First-principles data

F-43m InSb(110) on P213 RuGe(110) by r²SCAN+rVV10 with HSE06 band edges => valence offset (film less substrate) -0.178 eV, conduction offset (film less substrate) -0.639 eV
tetragonal copper dialuminide (110) on an orthorhombic RuGa2(010) substrate by r²SCAN+rVV10 with HSE06 band edges (remark: this method failed a lab check: a barrier's change between two metals on one substrate) => electron barrier 0.766 eV, hole barrier -0.176 eV
C2/m Al2O3(100) on F-43m AlP(110) by r²SCAN+rVV10 => work of separation 0.457 J/m², shortest distance across 1.91 Å, interface dipole -1.02 eV
film of pyrochlore gadolinium titanate (100) on Nowotny–Juza lithium zinc nitride (100) by r²SCAN+rVV10 => work of separation 1.84 J/m², shortest distance across 1.82 Å, interface dipole -0.144 eV
film of cubic antiperovskite K3OI(100) on cubic zinc selenide (110) by r²SCAN+rVV10 with HSE06 band edges => valence offset (film less substrate) 1.12 eV, conduction offset (film less substrate) 1.14 eV
Ta2Tc (I4/mmm) by r²SCAN+rVV10 => volume 16 Å³ per atom
MgCu2-type NdPt2(111) on a hexagonal boron nitride (0001) substrate by r²SCAN+rVV10 with HSE06 band edges (remark: this method failed a lab check: a barrier's change between two metals on one substrate; 4f levels left out) => electron barrier 1.93 eV, hole barrier 3.59 eV
interface of In0.1875Al0.75Ga0.0625As with In0.125Ga0.875As0.8125P0.1875 (substrate: GaAs(001)) by HSE06 + SOC => electron barrier from the first layer into the second -0.236 eV, hole barrier from the first layer into the second -0.303 eV, calculated first layer's gap 1.84 eV, calculated second layer's gap 1.30 eV
film of orthorhombic CaNb2O4(100) on tetragonal strontium disulfide (001), coincidence cell 2 by r²SCAN+rVV10 => work of separation 1.52 J/m², shortest distance across 2.62 Å, interface dipole -1.17 eV
film of cubic titanium carbide (100) on cubic lanthanum phosphide (100) by r²SCAN+rVV10 (remark: this method failed a lab check: work of separation) => work of separation 1.26 J/m²
film of orthorhombic rubidium trisulfide (010) on cubic silicon(100), coincidence cell 3 by r²SCAN+rVV10 with HSE06 band edges => valence offset (film less substrate) -0.385 eV, conduction offset (film less substrate) 0.894 eV
film of cubic calcium sulfide (100) on cubic potassium magnesium fluoride (100) by r²SCAN+rVV10 with HSE06 band edges => valence offset (film less substrate) 4.42 eV, conduction offset (film less substrate) -1.98 eV
Ge/Al0.25Ga0.75P0.75Sb0.25 on Ge(110) by HSE06 + SOC => hole barrier from the first layer into the second 0.611 eV, calculated first layer's gap 0.716 eV, calculated second layer's gap 1.59 eV
film of cubic titanium nitride (100) on tetragonal barium tritelluride (100) by r²SCAN+rVV10 (remark: this method failed a lab check: work of separation) => work of separation 0.770 J/m²
film of cubic barium zirconate (100) on tetragonal barium orthoplumbate (001) by r²SCAN+rVV10 with HSE06 band edges => valence offset (film less substrate) -0.356 eV, conduction offset (film less substrate) 1.91 eV
film of rutile-type iridium oxide (100) on tetragonal tetrapalladium sulfide (100) by r²SCAN+rVV10 => work of separation 2.23 J/m², shortest distance across 1.99 Å, contact potential 1.32 eV
Ru3Au on an amorphous silica substrate by r2SCAN (remark: a learned potential made the glass) => effective work function 4.54 eV, work function of the parted electrode 4.76 eV, unrelaxed work of separation 0.377 J/m²
Pd3Pt4Al (No. 139) by r2SCAN => formation energy -0.4 eV per atom
Pnma CaTiO3(100) on P21/c La2Si2O7(011), fit 2 by r²SCAN+rVV10 with HSE06 band edges => valence offset (film less substrate) -0.404 eV, conduction offset (film less substrate) -3.43 eV
Cmmm Ta5B6(010) on F-43m AlSb(110) by r²SCAN+rVV10 => shortest distance across 2.06 Å
film of rhombohedral PdCoO2(01-12) on hexagonal chromium aluminum carbide (10-10) by r²SCAN+rVV10 => work of separation 2.49 J/m², shortest distance across 1.89 Å, contact potential 0.586 eV
film of CsCl-type HoMg(111) on hexagonal ruthenium(0001) by r²SCAN+rVV10 => work of separation 3.46 J/m², shortest distance across 2.66 Å, contact potential -2.26 eV
MgCu2-type ScNi2(110) on an orthorhombic aluminum tantalate (010) substrate by r²SCAN+rVV10 with HSE06 band edges (remark: this method failed a lab check: a barrier's change between two metals on one substrate) => electron barrier 0.562 eV, hole barrier 4.42 eV
interface of AlxGa1−xN (x = 0.1875) with AlxGa1−xN (x = 0.25) (substrate: Al0.1875Ga0.8125N(10−10)) by HSE06 + SOC (remark: this method failed a lab check: barrier for holes) => hole barrier from the first layer into the second 0.0578 eV
film of orthorhombic niobium monoboride (010) on rhombohedral Bi2Te2Se(0001) by r²SCAN+rVV10 (remark: this method failed a lab check: work of separation) => work of separation 2.44 J/m²
interface of β-(AlxGa1−x)2O3 (x = 0.375) with β-Al0.75In0.5Ga0.75O3 (substrate: β-Ga2O3(010)) by a dielectric-dependent hybrid + SOC => electron barrier from the first layer into the second -0.791 eV, calculated first layer's gap 5.78 eV, calculated second layer's gap 4.96 eV
film of rhombohedral KErS2(0001) on orthorhombic silver thioarsenate (010) by r²SCAN+rVV10 with HSE06 band edges (remark: 4f levels left out) => valence offset (film less substrate) 1.18 eV, conduction offset (film less substrate) 2.79 eV
film of tetragonal TiGa3(112) on orthorhombic yttrium orthoaluminate (001) by r²SCAN+rVV10 (remark: this method failed a lab check: work of separation) => work of separation 1.37 J/m²
trigonal Sb2Te(0001) on a tetragonal Ga2AsP(001) [zincblende (100)] substrate, coincidence cell 4 by r²SCAN+rVV10 with HSE06 band edges (remark: this method failed a lab check: a barrier's change between two metals on one substrate) => electron barrier 1.52 eV, hole barrier 0.241 eV
film of columbite-type magnesium niobate (100) on anosovite-type tantalum(V) nitride (001), coincidence cell 2 by r²SCAN+rVV10 => work of separation 1.86 J/m², shortest distance across 2.03 Å, interface dipole -1.19 eV
face-centered cubic palladium(100) on an orthorhombic strontium stannate (010) substrate by r²SCAN+rVV10 with HSE06 band edges (remark: this method failed a lab check: a barrier's change between two metals on one substrate) => electron barrier 1.36 eV, hole barrier 2.21 eV
film of bct indium(101) on hexagonal tungsten mononitride (10-12), coincidence cell 4 by r²SCAN+rVV10 => shortest distance across 2.81 Å, contact potential -0.396 eV